Computed values

melt-quenched amorphous S20Sb15Se9Te56 by r²SCAN+rVV10 (remark: a learned potential made the glass) -> dens. 5.216 g/cm^3, elastic modulus (E) 19.4 GPa, mean coordination number 2.32, average bond length 2.686 angstrom, formation energy 0.0127 eV atom⁻¹
melt-quenched amorphous Al0.66Y0.23Si0.11O1.555 by HSE06 (remark: a learned potential made the glass) -> calculated E_g (with band tails) 5.45 eV